First-principles data

SG4 predicts that AuGa(110) surface in Pnma (7.8 Å thin film) has a workfunction of 4.25 eV.